Computed values

Calculations on the (11-22) ruthenium grain boundary containing a substitutional sulfur impurity at its compact site with PET-MAD (a learned potential) yield a per-defect segregation energy of 0.158 eV, a grain boundary excess energy of 0.642 J m-2 and an excess volume of 0.737 Å.